First-principles data

Q: What does PET-OMat-S+D3(BJ) (machine-learned potential) give for a sheet of 4H-SnS2 (P63mc) (3 layers)?
A: The cleaving energy is 0.33 J/m2.

Q: What does DFT (LDA) give for a substitutional palladium impurity at the nickel site in tetragonal TiNiSi2 (P4/mmm, No. 123) (12.5% Pd)?
A: The average DOS within approximately ±0.4 eV of the Fermi level is 0.491 states/eV per atom.